formula, symmetry, system, theory, remark, result
"In-Ga-Zn oxide (amorphous, 3:2:1 metal atomic ratio)", -, O atom (of those within 4 Å) whose 1s level changes most at an O vacancy (charge +2), r²SCAN ΔSCF, "not checked against measurements; a learned potential made the glass; without the cell's charged background, about 0.2 eV higher per unit of positive charge; some sites include a lasting rearrangement of the glass", "core-level O 1s binding-energy shift (relative to its element's mean in the defect-free film, mean over 8 sites) 0.05 eV; core-level O 1s binding-energy shift (relative to its element's mean in the defect-free film, lowest of 8 sites) -0.66 eV; core-level O 1s binding-energy shift (relative to its element's mean in the defect-free film, highest of 8 sites) 0.80 eV"
the gas-phase dissociative electron attachment e⁻ + IrOCl → IrO⁻ + Cl, -, -, CCSD(T)//ωB97X-D3(BJ), not checked against measurements; some of this molecule's thresholds have a large triples correction; spin-contaminated, thermochemical threshold energy at 0 K 2.13 eV
wurtzite polymorph of GaN, -, "(0001) thin film, in-plane biaxial strain +3%, homogeneous ferroelectric switching along the path through the planar h-BN-like configuration", PBEsol, -, spontaneous polarization (half the charge switched along c) 123.0 μC/cm²
gaseous NH2F, -, -, PBE0-D3(BJ), -, N-H distance (centre to ligand) 1.019 Å; N-F distance (centre to ligand) 1.409 Å; intrinsic atomic orbital charge on the central N -0.39 e; Bader charge on the central N -0.38 e
monoclinic InGaZnO₄, P2/m, "Sn–O complex (Sn_Ga–Oᵢ), Ga and Zn ordered in rows, charge -1, Cs symmetry, local vibrational mode: the highest of 2 found about its light atoms, mainly a stretch of Sn-O", r2SCAN, "its lab check passed, but had no case like this; further local modes may be missing", isotope shift of the harmonic wavenumber (¹⁸O in place of ¹⁶O at the defect's O) -19.2 cm-1
a single Co adatom on one layer of pseudomorphic W on Ta(110), -, -, transition-state theory on RPBE with r²SCAN+rVV10's prefactor, not checked against measurements; the added element's arrangement is assumed, rate per path of hopping in the easiest direction (25 °C) 960 s⁻¹; rate per path of hopping in the easiest direction (100 °C) 69000 s⁻¹; rate per path of hopping in the easiest direction (250 °C) 9e+06 s⁻¹; rate per path of hopping in the easiest direction (400 °C) 1.3e+08 s⁻¹
a-Si:H supercell of composition H₁₂Si₁₀₈ (hydrogen atomic fraction 10%), -, "reaction Si-H + HF → Si-F + H2 of one molecule with one Si-H bond, at one 1.49 Å bond picked for a low transition state, with the attacked Si bonded to H at 1.49, H at 1.49, Si at 2.30 and Si at 2.30 Å, and the leaving H to Si at 1.49 Å, the 2nd of 2 such", PBE0-D3(BJ) on r²SCAN+rVV10 geometries, a learned potential made the glass, "theoretical gap of the cell at Γ (before the molecule comes) 2.33 eV; theoretical gap of the cell at Γ (with the molecule beside it, before it reacts) 2.33 eV; theoretical gap of the cell at Γ (in the product) 2.32 eV"
EI fragmentation SiCl(SH) + e⁻ → [SH]⁺ + SiCl + 2e⁻ (gas phase), -, -, r²SCAN-D4//ωB97X-D3(BJ), not checked against measurements, thermochemical threshold energy at 0 K 13.98 eV
16-formula-unit anatase TiO₂ cell containing 1 Ta_Ti and 1 N_O, -, "lowest-energy configuration found, zero stress, space group Pm, axes of the ideal anatase cell with a ≤ b", LDA, the same calculation in PBEsol on the r2SCAN+rVV10 structure missed its lab check, optical permittivity along a 6.83; optical permittivity along b 7.11; optical permittivity along c 6.33
"HfO₂(-111) (monoclinic, clean surface)", -, "Si atom (in SiH3; bonded to 3 H, and to O of the surface) of reacted SiH4 (split into SiH3 (on O) and H (on Hf)), areal coverage of 0.76 per square nanometer", HSE06 ΔSCF on r²SCAN+rVV10 geometries, not checked against measurements; other products may be lower, core-level Si 2p3/2 binding-energy shift (relative to Si bonded to 4 H in gaseous SiH4) -1.22 eV
bare ZrN(100), -, "etch step *NH + HBr(g) → Br (on 1 Zr) + *NH-H (HBr splitting its H-Br bond; once the site has reacted with 1 HBr), 1.36 nm² cell", r²SCAN+rVV10, -, length of the new N-H bond in the product 1.02 Å
zinc blende Al0.67Sc0.33N with Hf on 12.5% of the cation sites and compensating vacancies on 4.17% of the cation sites, -, "stress-free, one quasi-random Al24Sc16Hf6N48 cell", HSE06 on r²SCAN+rVV10 geometries, not checked against measurements, energy relative to the wurtzite phase 198.4 meV per formula unit
amorphous SiO₂ with 4.1×10¹⁴ OH/cm², -, "bis(ethylcyclopentadienyl)ruthenium adsorbed on a full inhibitor layer of butylphosphonic acid (bound by BuPO3H2 + OH* → PC4H10O3* + H2O; 3.4 per nm²), cell footprint 1.45 nm²", transition-state theory on r²SCAN+rVV10, not checked against measurements; one patch of a glass that a learned potential made; the slab has a lower form; with estimated vibrations, Arrhenius activation energy of molecular desorption (250 °C) 0.66 eV; log10 of the prefactor of molecular desorption in s⁻¹ (250 °C) 18.2; log10 of the rate constant of molecular desorption in s⁻¹ (150 °C) 10.4; log10 of the rate constant of molecular desorption in s⁻¹ (250 °C) 11.9; log10 of the rate constant of molecular desorption in s⁻¹ (350 °C) 12.9
wurtzite ZnO, -, "Sb atom occupying a Zn lattice site (Sb_Zn), charge +1, atom: Sb with 4 O at 2.04 to 2.13 Å, part of the defect", r²SCAN ΔSCF, "such values missed their lab check, which had only other elements", core-level Sb 3d binding-energy shift (relative to Sb on Zn's site at charge +3) -1.85 eV; initial-state part of the Sb 3d shift (relative to Sb on Zn's site at charge +3) -1.77 eV; final-state (screening) part of the Sb 3d shift (relative to Sb on Zn's site at charge +3) -0.08 eV
gas-phase insertion reaction of SiF₂ with WF₆ giving W(SiF₃)F₅, -, -, transition-state theory with Eckart tunneling on r²SCAN-D4//ωB97X-D3(BJ) (ωB97X-V for some structures), the same calculation in ωB97M-V missed its lab check on rates; may be far slower at low pressure, "log10 of the rate constant in cm³ molecule⁻¹ s⁻¹ (100 °C, high-pressure limit) -19.7; log10 of the rate constant in cm³ molecule⁻¹ s⁻¹ (200 °C, high-pressure limit) -18.4; log10 of the rate constant in cm³ molecule⁻¹ s⁻¹ (300 °C, high-pressure limit) -17.6; log10 of the rate constant in cm³ molecule⁻¹ s⁻¹ (400 °C, high-pressure limit) -17.0"
Ti(N(CH3)2)N adsorbed on N/Ti-terminated TiN(100), -, -, r²SCAN+rVV10//rev-vdW-DF2, the same calculation in rev-vdW-DF2 missed its lab check, "formation energy (against Ti(s), CH4(g), NH3(g) and H2(g)) 1.02 eV"
"vacancy-compensated Ca-doped Pca2₁ Hf₀.₅Zr₀.₅O₂, Ca on 9.38% of cation sites and vacancies on 4.69% of O sites", -, "unstressed, disorder represented by a single Zr₁₅Hf₁₄Ca₃O₆₁ quasirandom cell", PBEsol, a more distorted form of the stress-free polar phase is lower; linear only in small fields, mean static permittivity (at fixed strain) 27.8; static permittivity along the long axis a (at fixed strain) 21.9; static permittivity along b (at fixed strain) 25.4; static permittivity along the polar axis c (at fixed strain) 36.0
nitrogen vacancy near the Si₄O₅N₂/Si(001) interface, -, "a-Si₄O₅N₂, 3.0 Å from interface 2, 3-Si-bonded site, EF at Si VBM, chemical potential from the N₂ molecule", HISS, one site in one model; the defect moves or rebonds away from this site; not checked against measurements, formation energy (charge +1) 2.91 eV; formation energy (charge -1) 4.60 eV
bare Cu(111), -, "Sn atom (bonded to 3 Cu of the surface) of reacted SnI4 (split into I2Sn (on Cu) and 2 × I (on Cu)), coverage 1.14 per nm²", r²SCAN ΔSCF on r²SCAN+rVV10 geometries, "its lab check passed, but had no case like this; its calibration, in a metal, may not carry over; other products may be lower", "core-level Sn 3d5/2 binding energy (from the Fermi level, calibrated to one measured line) 485.64 eV"
the gas-phase protolysis Ni(CH2CHCH2)Cp + HCOOH → Ni(HCOO)Cp + CH3CHCH2, -, -, PW6B95-D3(BJ)//ωB97X-D3(BJ), "the same calculation in ωB97M-V missed its lab check on activation energies; spin-contaminated; part of the path wasn't followed, so the barrier may be higher", "activation enthalpy at 298 K (from separated reactants, singlet path) 55.5 kJ/mol"
orthorhombic NiSi, Pnma, Si-rich by 0.2 at.%, PBEsol + dilute-defect thermodynamics, the same calculation in r2SCAN missed its lab check on diffusion in compounds; a lower path may exist, "effective activation energy at 300 °C of diffusion by the Ni vacancy, formation plus migration (along c) 2.61 eV; effective activation energy at 300 °C of diffusion by the Ni antisite-vacancy pair, formation plus migration (along c) 8.65 eV; effective activation energy at 300 °C of diffusion by the Si antisite-vacancy pair, formation plus migration (along c) 2.15 eV; effective activation energy at 300 °C of diffusion by the divacancy, formation plus migration (along c) 3.53 eV"
isolated Cs⁰–Ta⁰ atom pair, -, "lowest electronic state found, interaction energy divided by the bare nuclear Coulomb repulsion", scalar-relativistic r²SCAN, not checked against measurements, screening function (0.4 Å apart) 0.0590; screening function (0.45 Å apart) 0.0459; screening function (0.5 Å apart) 0.0364; screening function (0.6 Å apart) 0.0240; screening function (0.7 Å apart) 0.0160; screening function (0.8 Å apart) 0.0109
gas-phase reaction Si(NMe2)4 → Si(NMe2)3 + NMe2, -, -, PBE0-D3(BJ), not checked against measurements, bond dissociation enthalpy at 298 K 390.5 kJ/mol; reaction entropy at 298 K and 1 bar 228 J/(mol K)
fcc Ir(111) / ~10 Å melt-quenched Ti₂ON / fcc Ir(111) junction, -, "lowest total energy of 3 small trial structures, bottom layer first, close-packed directions parallel, both leads aligned with one another", PBEsol + Landauer transport, the same calculation in r2SCAN missed its lab check on sharp joins of pure metals; a learned potential made the glass; its magnetic state is unsure, specific resistance of one spin channel alone (spin up) 10.2 fΩ m²; specific resistance of one spin channel alone (spin down) 10.2 fΩ m²
α-Al₂O₃, -, "N–vacancy complex (N_O–V_O), charge 0, spin 1/2, about C1 symmetry, nucleus: O with 4 Al at 1.86 to 1.99 Å, 1.94 Å from the atom with the most spin, mean of 2 alike", DD-PBE0 on HSE06 geometries, -, isotropic ¹⁷O hyperfine coupling a -18.1 MHz; axial ¹⁷O hyperfine coupling b (A∥ = a + 2b) -4.24 MHz; quadrupole coupling eQVzz/h of ¹⁷O 1.97 MHz; net spin on the atom (in its Voronoi cell) 0.035 electrons
reaction CrOCl₄(g) → CrCl₄(g) + O(g), -, -, PBE0-D3(BJ)//ωB97X-D3(BJ), not checked against measurements, bond dissociation energy at 0 K 1.94 eV
gas-phase reaction WOI → WO + I, -, -, a collision-limit estimate on ωB97M(2)//PBE0-D3(BJ) with Lindemann falloff, not checked against measurements; spin-orbit coupling is treated only roughly; a ground state's spin is unsure, "log10 of an upper bound on the rate constant in s⁻¹ (300 °C, in 100 Pa of N2) -18.2"
clean (110) surface of tungsten, -, "reaction Ru(tmm)(CO)3 → Ru(tmm)(CO)3* (between the inhibitors; Ru(tmm)(CO)3 = tricarbonyl(trimethylenemethane)ruthenium) at a full inhibitor layer of butanal (bound by butanal → C4H7O* + ½ H2; 4.0 per nm²), less one molecule per cell,, 10 Pa gas pressure, 1.48 nm² cell", transition-state theory on r²SCAN+rVV10, "not checked against measurements; from a constrained structure, not a true saddle; the inhibitors move aside, over an unknown barrier; the top may be a constrained point on the way into the layer; with estimated vibrations", "log10 of the net rate per site in s⁻¹, ignoring competing reactions (150 °C) -1.6; log10 of the net rate per site in s⁻¹, ignoring competing reactions (250 °C) -2.0; log10 of the net rate per site in s⁻¹, ignoring competing reactions (350 °C) -2.2"
"In-Ga-Zn oxide (amorphous, 1:3:2 metal atomic ratio)", -, "Zn atom (bonded to 5 O at 1.95 to 2.16 Å), quenched structure 1, no defects", LAK on r²SCAN geometries, such values missed their lab check; a learned potential made the glass, quadrupole coupling C_Q of ⁶⁷Zn -14.1 MHz
H-terminated Si(001)-(2×1), -, "reaction SnCl2(g) + H* → SnHCl2* (insertion in a surface bond) at a surface Si atom, calculated in a cell of 2.36 square nanometers", r²SCAN+rVV10, -, zero-point correction to the activation barrier (from the adsorbed state) -0.05 eV; zero-point correction to the transition-state energy (relative to the separated reactants) -0.05 eV; zero-point correction to the adsorption energy before reaction 0.00 eV; zero-point correction to the reaction energy (from the separated reactants to the product) 0.01 eV
monoclinic HfZrO₄, Pc, "Cu atom occupying a Hf lattice site (Cu_Hf), total spin moment of 1 μB in the -2 charge state and 0 μB in the -3 charge state", r²SCAN + one-dimensional multiphonon theory with HSE06 coupling, "one vibration describes it poorly; such values missed their lab check badly, and real capture can be far faster", direct multiphonon capture cross-section at 300 K (electron capture at charge -2) 1.1e-19 cm²
a free-standing (001) film of 10 cation layers cut from rutile (P42/mnm) TiO2, -, "2×2 cell, with 4 H2O taken up on each face per 84 Å² cell", LDA on r²SCAN+rVV10 geometries, not checked against measurements; sensitive to the arrangement of H, magnitude of the difference between its faces' vacuum levels 0.01 eV